DFT results

When an In atom (neighbours O at 2.07, 2.14, 2.17 and 2.17 Å; nearest metal In at 3.02 Å; 2.03 Å from the defect) with the most spin in its sphere at an O vacancy (charge +1; the missing O was bonded to 3 In; nearest metals In at 2.0 Å, In at 2.2 Å, In at 2.3 Å, Ga at 3.3 Å and Ga at 3.7 Å) in amorphous InGaZnO4 of low density (4.75 g/cm³) is calculated with HSE06 on r2SCAN geometries (remark: a learned potential made the glass; this form is never the stable one in HSE06), the site-projected s spin magnetisation (PAW sphere) is 0.100 electrons, the p-orbital spin population in the atom's PAW sphere is 0.048 electrons and the d-orbital spin population in the atom's PAW sphere is 0.014 electrons.